Relaxed structures from a DFT study of interstitial O near the interface of amorphous Al2O3 on amorphous InGa3Zn2O8

They can include metastable forms and reference structures, such as a clean host or a free molecule. Learned potentials proposed many of the starting structures, and made any amorphous part.

A periodic cell (Al52Ga30In10O159Zn20), relaxed in r2SCAN:
271
Lattice="11 0 0 0 11 0 0 0 25.3497" pbc="T T T"
Ga 8.347 3.892 0.235
O 7.849 9.374 0.234
O 0.263 9.897 0.282
In 2.495 3.899 0.44
Zn 7.539 0.327 0.709
Zn 3.591 0.675 0.675
O 5.606 7.193 0.766
Ga 9.567 9.085 0.933
Ga 5.525 5.234 0.972
Ga 3.396 7.333 1.026
O 5.761 3.188 1.213
O 3.665 5.465 1.171
O 8.923 5.453 1.173
In 10.953 6.178 1.25
O 1.48 7.719 1.212
O 8.965 2.813 1.623
O 2.97 2.284 1.679
Zn 10.91 2.86 1.701
O 3.274 10.104 1.729
O 0.345 0.977 1.762
Zn 1.422 9.712 1.9
O 8.965 10.55 2.14
O 6.255 0.347 2.181
O 0.767 4.459 2.331
O 9.844 7.79 2.332
Ga 6.02 2.091 2.621
O 5.99 5.5 2.811
Zn 8.281 6.404 2.777
O 3.899 7.819 2.792
O 7.239 7.995 3.127
Ga 10.271 0.371 3.16
Zn 8.671 3.681 3.277
Ga 5.598 7.283 3.318
Ga 2.805 2.007 3.459
Ga 3.828 9.859 3.452
In 7.269 10.012 3.473
O 0.362 9.826 3.601
O 7.261 2.449 3.946
O 4.631 2.535 3.87
Zn 4.753 4.569 3.907
O 0.938 6.714 3.89
Ga 10.696 8.067 3.961
O 2.842 0.34 4.133
Ga 1.252 4.809 4.083
O 10.003 1.854 4.279
O 8.713 5.239 4.312
Zn 2.782 7.135 4.352
O 5.397 9.778 4.4
O 1.739 2.943 4.583
O 3.093 5.204 4.684
O 8.647 10.681 4.927
O 2.931 8.918 5.053
Zn 1.578 10.348 5.132
Ga 8.306 1.525 5.209
O 5.128 7.227 5.155
Ga 5.487 2.45 5.562
O 5.899 4.261 5.622
O 10.026 7.998 5.64
O 0.516 4.694 5.835
Zn 10.712 2.894 5.858
Ga 4.605 8.861 5.977
O 6.654 1.151 6.125
In 7.81 4.989 6.218
Zn 4.805 5.856 6.399
O 8.759 2.867 6.494
In 2.438 3.858 6.535
Zn 10.747 6.329 6.589
O 4.047 2.434 6.737
In 9.126 9.578 6.692
O 0.532 10.296 6.694
O 4.536 10.454 7.002
O 7.093 9.166 7.213
O 0.959 2.444 7.439
Ga 6.314 10.812 7.394
O 9.191 5.745 7.492
O 1.341 7.054 7.465
O 6.314 6.019 7.64
O 3.647 5.093 7.741
Zn 1.508 0.573 7.773
O 4.214 8.057 7.793
Ga 0.853 8.743 7.769
O 8.856 0.257 8.079
Ga 4.45 1.921 8.449
In 8.04 2.218 8.47
O 10.115 8.854 8.48
O 6.131 1.167 8.709
Zn 2.902 6.714 8.687
Ga 3.861 9.795 8.684
In 6.186 7.826 8.775
O 3.154 0.748 8.906
Ga 5.45 4.835 8.93
O 2.021 9.561 8.883
O 7.13 4 9.066
Ga 0.374 2.74 9.209
Zn 8.78 5.126 9.253
O 9.651 3.22 9.518
O 5.494 9.706 9.634
O 0.255 0.879 9.714
O 4.516 3.3 9.658
O 1.639 3.961 9.785
Ga 9.601 10.927 9.779
Ga 9.504 7.908 9.924
O 4.867 6.303 9.955
O 7.784 7.314 9.984
Zn 1.914 0.063 10.376
O 10.07 6.231 10.369
Zn 6.309 0.237 10.572
O 8.219 0.992 10.567
O 2.125 6.961 10.591
Ga 3.095 3.352 10.811
O 9.813 9.475 10.989
In 0.785 5.427 11.126
O 3.011 9.82 11.31
O 2.468 1.764 11.517
In 9.158 2.576 11.657
Zn 7.872 6.287 11.736
Ga 4.46 6.364 11.758
Ga 2.217 8.305 11.886
O 0.015 3.538 11.951
O 3.542 4.679 12.03
O 5.342 1.036 12.062
O 8.231 4.438 12.147
O 6.106 6.875 12.41
Zn 3.703 0.172 12.52
O 10.326 1.085 12.822
Ga 1.103 1.563 12.803
Ga 9.875 9.101 12.839
O 3.518 7.483 12.956
O 8.532 7.824 12.953
O 0.659 8.343 12.992
O 0.685 5.668 13.247
Ga 6.222 1.864 13.412
O 1.997 0.078 13.499
Ga 6.771 8.225 13.526
O 8.073 2.111 13.638
O 6.011 3.674 13.663
Al 0.131 4.074 13.655
O 6.592 10.023 13.741
Zn 4.121 4.121 13.754
Al 7.862 4.084 13.848
O 1.379 2.884 14.026
Al 0.731 7.067 14.267
O 9.742 10.008 14.429
Ga 9.49 0.922 14.597
O 9.621 4.1 14.558
O 7.534 5.622 14.766
Al 3.769 7.51 14.795
O 4.222 5.711 14.98
O 5.575 1.353 15.123
O 5.792 7.611 15.07
O 3.401 9.305 15.077
Al 2.046 10.484 15.135
O 2.121 6.807 15.261
O 10.37 7.272 15.34
Al 6.515 10.808 15.29
O 3.338 3.436 15.511
Al 5.904 5.8 15.564
Al 8.812 6.475 15.726
O 10.66 1.907 15.818
Al 1.538 2.515 15.807
O 8.112 0.256 15.931
Al 2.596 5.146 15.873
O 2.379 0.965 16.025
Al 9.978 8.998 15.963
O 0.719 9.672 16.03
O 0.888 4.291 16.068
O 8.299 8.187 16.098
Al 4.859 2.706 16.159
Al 10.007 3.633 16.326
O 8.307 2.739 16.414
O 5.874 4.156 16.419
O 5.779 9.781 16.485
Al 4.114 9.368 16.721
Al 6.624 8.204 16.753
O 8.985 5.144 16.951
O 4.122 7.659 17.013
O 6.695 6.379 17.186
Al 8.014 1.125 17.49
Al 7.257 4.582 17.46
O 2.719 5.321 17.619
O 2.972 10.211 17.642
O 4.425 1.968 17.659
O 1.646 2.548 17.787
O 7.686 2.869 17.787
Al 1.219 9.636 17.761
Al 2.794 1.044 17.914
O 10.278 9.119 18.08
O 10.369 3.449 18.166
Al 2.965 6.996 18.159
O 1.496 7.968 18.216
O 6.584 0.51 18.335
Al 1.286 4.349 18.255
O 9.457 0.785 18.453
Al 0.011 1.802 18.526
O 0.199 5.734 18.533
O 6.922 8.544 18.481
O 0.991 0.212 18.587
Al 9.548 5.073 18.939
Al 10.856 7.441 18.931
Al 7.341 6.88 19.02
O 9.101 6.903 19.076
Al 5.26 1.562 19.204
O 7.553 4.949 19.172
Al 9.546 10.231 19.34
Al 6.458 10.046 19.429
O 3.509 0.96 19.662
O 4.796 9.371 19.685
O 3.517 6.835 19.806
O 1.938 4.269 20.045
O 6.057 2.954 20.127
O 0.541 1.9 20.248
O 6.015 6.509 20.163
O 8.059 10.066 20.244
Al 1.064 0.156 20.477
Al 6.206 4.752 20.564
O 2.194 9.758 20.601
O 5.824 0.501 20.651
O 9.866 4.714 20.662
O 0.291 7.497 20.655
Al 4.959 7.87 20.688
Al 3.861 10.51 20.684
Al 2.998 5.503 20.815
O 10.529 10.313 20.772
Al 1.369 3.053 21.227
O 4.432 4.621 21.397
Al 6.65 1.874 21.485
Al 0.121 5.839 21.528
Al 1.812 8.156 21.54
O 6.309 8.651 21.65
O 1.872 6.245 21.947
O 3.654 8.207 21.931
Al 7.697 9.598 21.918
O 8.332 2.365 21.988
O 7.262 4.897 22.058
O 2.747 2.465 22.247
Al 8.958 4.237 22.151
O 1.084 0.408 22.277
O 0.466 3.979 22.396
O 3.995 10.952 22.491
Al 10.709 10.181 22.596
Al 4.188 3.41 22.671
O 9.182 9.064 22.735
O 9.845 6.05 22.751
O 7.197 0.105 22.894
O 5.694 2.494 22.852
Al 2.554 0.839 23.047
O 0.892 8.827 23.044
Al 8.515 1.368 23.473
Al 6.642 5.773 23.473
O 5.068 6.397 23.472
Al 4.268 7.913 23.525
Al 5.457 10.802 23.531
Al 9.309 7.478 23.557
O 10.021 0.487 23.885
O 9.311 3.795 23.956
Al 0.077 3.971 24.078
O 7.642 7.12 24.063
O 5.43 9.151 24.184
O 4.077 3.494 24.433
O 2.142 0.563 24.703
O 2.934 8.014 24.668
Al 5.742 2.612 24.773
O 6.676 4.582 24.847
Al 1.108 8.387 24.792
O 5.166 0.876 24.903
O 7.575 1.938 24.88
O 0.956 5.174 25.005
O 10.324 7.698 24.999
O 0.545 2.603 25.096
Al 6.633 8.2 25.09
Al 0.431 0.756 25.235

A periodic cell (Al52Ga30In10O159Zn20, charge +1, net moment 1 μB), relaxed in r2SCAN:
271
Lattice="11 0 0 0 11 0 0 0 25.3497" pbc="T T T"
Ga 8.398 4.004 0.201
O 7.88 9.347 0.251
O 0.363 10.007 0.329
In 2.513 3.883 0.378
Zn 7.489 0.283 0.725
Zn 3.6 0.715 0.709
O 5.657 7.129 0.712
Ga 5.54 5.184 0.967
Ga 3.467 7.316 1.007
Ga 9.619 9.167 0.993
O 9.006 5.556 1.103
O 5.777 3.157 1.203
O 3.689 5.443 1.17
O 1.572 7.79 1.241
In 0.047 6.267 1.325
O 8.933 2.898 1.576
Zn 10.884 2.992 1.6
O 0.336 1.122 1.732
O 2.976 2.326 1.683
O 3.336 10.133 1.745
Zn 1.488 9.753 1.936
O 6.254 0.329 2.223
O 8.989 10.603 2.152
O 0.722 4.515 2.388
O 9.885 7.851 2.394
Ga 6.041 2.085 2.629
O 6.014 5.469 2.803
Zn 8.362 6.425 2.763
O 3.981 7.822 2.767
Ga 10.316 0.458 3.125
O 7.273 7.99 3.102
Zn 8.685 3.67 3.283
Ga 5.652 7.248 3.317
Ga 2.804 2.038 3.458
Ga 3.898 9.896 3.462
In 7.307 10 3.492
O 0.393 9.907 3.607
O 7.276 2.446 3.948
O 4.639 2.536 3.863
Zn 4.748 4.558 3.885
O 0.969 6.758 3.889
Ga 10.748 8.135 4
O 2.883 0.371 4.135
Ga 1.253 4.845 4.114
O 9.985 1.889 4.279
O 8.724 5.242 4.299
Zn 2.821 7.159 4.284
O 5.446 9.783 4.434
O 1.753 2.975 4.596
O 3.12 5.238 4.715
O 2.979 8.928 5.021
O 8.647 10.682 4.96
Zn 1.636 10.37 5.139
Ga 8.299 1.52 5.221
O 5.191 7.218 5.158
Ga 5.46 2.437 5.569
O 5.874 4.247 5.616
O 10.072 8.02 5.669
Zn 10.689 2.919 5.856
O 0.51 4.713 5.854
Ga 4.642 8.851 5.978
O 6.644 1.16 6.143
In 7.788 4.96 6.181
Zn 4.758 5.848 6.361
O 8.746 2.873 6.5
In 2.422 3.846 6.551
Zn 10.729 6.331 6.62
O 4.019 2.415 6.74
In 9.101 9.561 6.702
O 0.589 10.293 6.698
O 4.534 10.438 7.011
O 7.07 9.14 7.216
O 0.928 2.457 7.434
Ga 6.315 10.801 7.397
O 9.138 5.76 7.472
O 1.336 7.032 7.485
O 6.281 6.001 7.597
Zn 1.501 0.603 7.745
O 3.657 5.079 7.739
O 4.222 8.024 7.766
Ga 0.859 8.736 7.759
O 8.814 0.243 8.068
Ga 4.421 1.879 8.446
In 8.008 2.211 8.47
O 10.115 8.843 8.457
O 6.105 1.146 8.717
Zn 2.894 6.715 8.697
Ga 3.854 9.756 8.678
In 6.174 7.797 8.784
O 3.116 0.702 8.882
Ga 5.387 4.8 8.908
O 2.035 9.448 8.938
O 7.093 4.016 8.996
Ga 0.341 2.721 9.21
Zn 8.766 5.139 9.256
O 9.621 3.224 9.512
O 5.482 9.67 9.64
O 0.225 0.852 9.688
O 4.48 3.258 9.654
O 1.618 3.914 9.797
Ga 9.559 10.924 9.771
O 4.865 6.277 9.925
O 7.808 7.202 9.925
Ga 9.516 7.864 9.885
Zn 1.883 0 10.345
O 10.166 6.217 10.284
O 8.186 1.003 10.547
Zn 6.276 0.222 10.574
O 2.254 6.87 10.673
Ga 3.065 3.282 10.822
O 9.743 9.445 10.945
In 0.793 5.364 11.172
O 2.997 9.795 11.317
O 2.425 1.686 11.499
In 9.146 2.589 11.647
Zn 7.725 6.277 11.716
Ga 4.296 6.369 11.7
Ga 2.186 8.303 11.905
O 5.276 1.012 12.044
O 10.984 3.521 12.022
O 3.49 4.632 12.021
O 8.159 4.442 12.09
O 5.974 6.908 12.35
Zn 3.645 0.143 12.543
O 10.258 1.035 12.761
Ga 1.041 1.475 12.766
Ga 9.799 9.05 12.773
O 8.428 7.807 12.917
O 0.586 8.286 12.934
O 3.442 7.465 13.008
O 0.72 5.599 13.265
Ga 6.158 1.842 13.385
Ga 6.661 8.227 13.479
O 1.92 10.985 13.505
O 8.006 2.087 13.588
O 5.965 3.654 13.646
Zn 4.088 4.118 13.746
Al 0.159 4.024 13.797
Al 7.808 4.063 13.785
O 6.527 10.02 13.752
O 1.37 2.738 14
Al 0.721 7.026 14.223
O 9.691 9.998 14.338
Ga 9.419 0.921 14.522
O 9.527 4.002 14.531
O 7.482 5.568 14.762
Al 3.72 7.487 14.83
O 4.173 5.684 15
O 5.507 1.336 15.098
O 5.765 7.593 15.065
O 3.354 9.284 15.108
O 10.313 7.247 15.223
Al 1.976 10.433 15.159
O 2.066 6.807 15.289
Al 6.464 10.817 15.295
O 3.287 3.404 15.501
Al 5.857 5.771 15.584
Al 8.766 6.465 15.678
O 10.55 1.862 15.812
Al 1.511 2.481 15.782
O 0.815 4.263 15.81
Al 2.509 5.113 15.835
Al 9.944 8.961 15.781
O 8.075 0.327 15.88
O 2.305 0.912 16.046
Al 4.793 2.666 16.144
O 8.302 8.201 16.07
O 0.622 9.63 16.073
Al 9.867 3.526 16.301
O 5.818 4.102 16.442
O 5.751 9.78 16.51
Al 6.619 8.194 16.709
Al 4.08 9.337 16.742
O 8.149 2.841 16.894
O 9.056 5.16 16.889
O 4.098 7.615 16.992
O 6.743 6.352 17.123
Al 7.349 4.383 17.287
Al 8.058 1.179 17.445
O 4.384 1.894 17.637
O 2.615 5.281 17.586
O 2.907 10.141 17.663
O 1.634 2.555 17.755
Al 1.136 9.567 17.826
Al 2.744 0.981 17.912
O 10.405 3.438 18.106
Al 2.941 6.946 18.135
O 1.462 7.881 18.247
O 6.638 0.583 18.325
O 10.326 9.081 18.326
Al 1.317 4.297 18.391
O 6.95 8.501 18.44
O 9.447 0.807 18.488
Al 0.016 1.792 18.523
O 0.984 0.214 18.597
Al 9.528 4.996 18.804
O 0.212 5.639 18.806
Al 7.335 6.787 18.892
O 7.542 4.75 19.003
O 9.087 6.782 19.069
Al 10.847 7.399 19.073
Al 5.217 1.511 19.181
Al 6.487 10.025 19.353
Al 9.555 10.264 19.413
O 4.839 9.319 19.641
O 3.489 0.911 19.663
O 3.592 6.785 19.752
O 6.058 2.842 20.12
O 2.074 4.218 20.068
O 6.066 6.399 20.072
O 0.581 1.939 20.241
O 8.043 10.038 20.255
Al 1.096 0.184 20.494
O 9.583 4.09 20.47
Al 6.208 4.646 20.479
O 5.772 0.392 20.615
Al 5.02 7.796 20.613
O 2.208 9.763 20.606
Al 3.91 10.455 20.691
Al 3.099 5.484 20.804
O 0.343 7.52 20.787
O 10.529 10.399 20.838
Al 1.44 3.048 21.254
O 9.612 5.329 21.29
O 4.499 4.567 21.366
Al 6.589 1.729 21.477
Al 1.897 8.218 21.579
O 6.392 8.459 21.614
Al 0.34 5.952 21.767
O 3.754 8.261 21.882
Al 7.726 9.476 21.912
O 8.278 2.135 22.009
O 7.174 4.731 22.032
O 2.085 6.314 21.971
Al 8.743 3.879 22.123
O 1.13 0.449 22.289
O 2.807 2.466 22.255
O 0.583 4.111 22.335
O 4.013 10.922 22.518
Al 10.759 10.202 22.627
Al 4.252 3.391 22.67
O 9.239 9.02 22.738
O 5.697 2.384 22.855
O 7.164 10.956 22.892
Al 2.602 0.86 23.06
O 0.977 8.892 23.091
O 10.454 6.195 23.263
Al 6.676 5.727 23.428
O 5.103 6.353 23.406
Al 8.462 1.155 23.501
Al 4.312 7.871 23.488
Al 5.447 10.746 23.579
Al 9.424 7.517 23.69
O 10.04 0.445 23.894
O 9.272 3.894 23.858
Al 0.034 4.295 24.004
O 7.728 7.058 24.011
O 5.496 9.077 24.151
O 4.145 3.487 24.428
O 2.17 0.707 24.721
O 2.995 8.012 24.654
Al 5.783 2.556 24.782
O 6.707 4.56 24.831
Al 1.18 8.471 24.844
O 5.189 0.823 24.944
O 7.585 1.847 24.861
O 0.477 2.757 24.996
O 1.057 5.255 25.087
O 10.369 7.859 25.136
Al 6.706 8.142 25.072
Al 0.449 0.874 25.223

A periodic cell (Al52Ga30In10O159Zn20, charge +1, net moment 1 μB), relaxed in r2SCAN:
271
Lattice="11 0 0 0 11 0 0 0 25.3497" pbc="T T T"
O 7.888 9.393 0.231
Ga 8.383 4.007 0.345
O 0.335 9.93 0.312
In 2.556 3.905 0.446
Zn 7.571 0.325 0.683
Zn 3.632 0.678 0.718
O 5.598 7.225 0.704
Ga 5.551 5.242 0.98
Ga 3.476 7.362 1.036
Ga 9.618 9.118 0.952
O 5.805 3.188 1.207
O 3.705 5.481 1.171
O 9.019 5.54 1.18
O 1.561 7.757 1.229
In 0.058 6.226 1.309
O 9.017 2.867 1.641
O 3.023 2.291 1.687
Zn 10.962 2.897 1.728
O 3.332 10.08 1.727
O 0.395 1.02 1.798
Zn 1.475 9.716 1.946
O 9.012 10.581 2.132
O 6.287 0.349 2.169
O 0.845 4.476 2.331
O 9.898 7.832 2.349
Ga 6.053 2.091 2.622
O 6.029 5.519 2.802
Zn 8.354 6.429 2.817
O 3.965 7.815 2.809
O 7.276 8.011 3.077
Ga 10.304 0.393 3.184
Zn 8.736 3.647 3.355
Ga 5.654 7.291 3.371
Ga 2.843 2.014 3.468
Ga 3.883 9.853 3.459
In 7.307 10.025 3.46
O 0.402 9.855 3.623
O 7.292 2.437 3.943
O 4.665 2.54 3.867
Zn 4.791 4.575 3.904
O 0.958 6.722 3.857
Ga 10.738 8.096 3.985
O 2.89 0.338 4.119
Ga 1.297 4.813 4.095
O 10.009 1.891 4.281
O 8.732 5.245 4.33
Zn 2.802 7.141 4.335
O 5.45 9.764 4.405
O 1.775 2.949 4.586
O 3.129 5.223 4.682
O 8.689 10.688 4.915
O 2.975 8.915 5.042
Ga 8.311 1.517 5.226
O 5.202 7.221 5.186
Zn 1.643 10.365 5.152
Ga 5.487 2.442 5.573
O 5.904 4.252 5.618
O 10.033 7.992 5.641
O 0.53 4.698 5.827
Zn 10.693 2.919 5.887
Ga 4.643 8.851 5.988
O 6.655 1.138 6.122
In 7.797 5.001 6.23
Zn 4.786 5.843 6.4
O 8.749 2.869 6.5
In 2.434 3.84 6.55
Zn 10.746 6.319 6.602
O 4.044 2.421 6.737
In 9.11 9.562 6.685
O 0.553 10.294 6.68
O 4.528 10.45 6.998
O 7.071 9.151 7.188
O 0.941 2.443 7.439
O 1.35 7.051 7.442
Ga 6.308 10.803 7.398
O 9.191 5.736 7.498
O 6.303 6 7.641
O 3.636 5.078 7.742
Zn 1.493 0.572 7.776
O 4.21 8.045 7.781
Ga 0.855 8.738 7.75
O 8.83 0.242 8.061
O 10.113 8.839 8.45
Ga 4.433 1.905 8.453
In 8.013 2.209 8.463
O 6.113 1.159 8.704
Zn 2.889 6.705 8.686
Ga 3.847 9.781 8.675
In 6.17 7.81 8.769
O 3.131 0.736 8.908
Ga 5.433 4.819 8.929
O 2.012 9.535 8.89
O 7.111 3.989 9.078
Ga 0.348 2.729 9.21
Zn 8.763 5.118 9.258
O 9.624 3.205 9.506
O 5.483 9.691 9.617
O 0.232 0.865 9.704
O 4.495 3.285 9.659
O 1.61 3.949 9.781
Ga 9.573 10.921 9.763
O 4.837 6.292 9.935
Ga 9.505 7.885 9.887
O 7.781 7.297 9.954
Zn 1.887 0.041 10.372
O 10.074 6.219 10.351
O 8.185 0.978 10.547
Zn 6.279 0.217 10.565
O 2.115 6.94 10.594
Ga 3.067 3.336 10.799
O 9.792 9.46 10.952
In 0.772 5.404 11.139
O 2.99 9.805 11.309
O 2.418 1.765 11.523
In 9.095 2.582 11.625
Zn 7.82 6.303 11.71
Ga 4.4 6.362 11.729
O 10.962 3.516 11.949
Ga 2.178 8.299 11.877
O 5.271 1.03 12.014
O 3.472 4.681 12.011
O 8.202 4.461 12.123
O 6.049 6.892 12.367
Zn 3.634 0.176 12.519
O 10.243 1.095 12.801
Ga 1.024 1.576 12.777
Ga 9.825 9.088 12.79
O 8.474 7.826 12.928
O 3.462 7.454 12.951
O 0.612 8.323 12.976
Ga 6.141 1.886 13.343
O 0.605 5.628 13.254
O 1.895 0.061 13.454
Ga 6.707 8.229 13.491
O 7.984 2.131 13.591
O 5.942 3.696 13.61
Al 0.005 4.052 13.666
Zn 4.058 4.14 13.734
O 6.551 10.027 13.719
Al 7.781 4.096 13.803
O 1.22 2.845 14.065
Al 0.682 7.039 14.244
O 9.678 10.024 14.365
Ga 9.401 0.954 14.545
O 9.503 4.045 14.591
O 7.461 5.609 14.758
Al 3.713 7.482 14.777
O 5.489 1.358 15.037
O 4.177 5.693 14.998
O 5.733 7.607 15.039
O 3.296 9.288 15.027
Al 1.912 10.444 15.081
Al 6.456 10.848 15.249
O 2.064 6.781 15.251
O 10.294 7.255 15.273
O 3.26 3.41 15.455
Al 5.853 5.771 15.598
Al 8.742 6.465 15.707
Al 1.392 2.498 15.827
Al 9.906 8.971 15.823
O 8.052 0.369 15.866
O 10.478 1.908 15.887
Al 2.531 5.111 15.856
O 2.176 0.912 16.001
O 0.616 9.614 16.025
Al 4.769 2.674 16.096
O 0.838 4.28 16.119
O 8.246 8.204 16.059
Al 9.803 3.578 16.397
O 5.809 4.1 16.435
O 5.704 9.813 16.436
Al 4.034 9.383 16.641
Al 6.542 8.216 16.675
O 8.973 5.181 16.936
O 8.107 2.865 16.992
O 4.091 7.679 16.981
O 6.657 6.387 17.158
Al 8.037 1.188 17.445
Al 7.27 4.373 17.43
O 4.292 1.789 17.498
O 2.694 5.303 17.599
O 2.899 10.166 17.622
O 1.573 2.518 17.78
Al 1.132 9.602 17.764
Al 2.662 0.982 17.855
Al 2.944 6.976 18.111
O 6.591 0.56 18.241
O 10.345 3.474 18.224
Al 1.224 4.343 18.199
O 10.292 9.122 18.211
O 1.493 7.954 18.253
O 6.893 8.577 18.395
O 9.395 0.799 18.521
O 0.937 0.195 18.596
Al 10.965 1.812 18.567
O 0.199 5.755 18.57
Al 9.539 5.111 18.928
Al 7.354 6.888 18.866
Al 5.128 1.48 19.041
Al 10.845 7.458 18.974
O 7.591 4.942 19.086
O 9.091 6.932 19.069
O 5.75 3.147 19.292
Al 6.473 10.093 19.304
Al 9.527 10.236 19.397
O 3.424 0.918 19.607
O 3.605 6.773 19.737
O 4.89 9.376 19.804
O 1.96 4.234 20.016
O 6.152 6.602 20.186
O 0.537 1.893 20.269
O 7.991 9.985 20.259
O 6.718 3.04 20.415
Al 1.061 0.149 20.482
O 5.769 0.621 20.529
Al 6.345 4.821 20.59
Al 4.887 7.795 20.622
O 2.2 9.738 20.618
O 9.875 4.778 20.666
Al 3.054 5.435 20.749
O 0.268 7.513 20.714
Al 3.851 10.538 20.677
O 10.49 10.366 20.842
Al 1.4 3.044 21.217
O 4.541 4.595 21.338
Al 0.154 5.839 21.525
Al 1.809 8.157 21.561
Al 6.78 1.651 21.653
O 6.414 8.386 21.817
O 1.927 6.216 21.878
O 3.688 8.152 21.92
Al 7.746 9.603 21.966
O 8.452 2.37 22.081
Al 9.023 4.249 22.138
O 7.372 4.984 22.103
O 2.8 2.502 22.243
O 1.126 0.427 22.282
O 0.46 3.949 22.391
O 3.996 10.955 22.474
O 7.023 0.059 22.716
Al 4.275 3.42 22.664
Al 10.744 10.236 22.655
O 9.214 9.089 22.801
O 5.747 2.46 22.878
O 9.94 5.995 22.856
Al 2.585 0.883 23.053
O 0.924 8.849 23.069
Al 6.704 5.793 23.511
O 5.092 6.312 23.456
Al 4.286 7.82 23.517
Al 5.426 10.804 23.532
Al 9.384 7.473 23.602
Al 8.911 1.851 23.703
O 10.135 0.587 23.976
O 9.388 3.668 24.03
O 5.523 9.086 24.021
Al 0.169 4.04 24.096
O 7.709 7.129 24.098
O 4.144 3.494 24.433
O 2.211 0.593 24.713
O 2.989 8.03 24.665
Al 5.787 2.57 24.783
Al 1.166 8.422 24.822
O 5.199 0.833 24.927
O 7.606 1.92 24.892
O 6.764 4.629 24.893
O 1.032 5.237 25.015
O 10.389 7.735 25.032
O 0.645 2.661 25.12
Al 6.691 8.213 25.094
Al 0.528 0.79 25.298
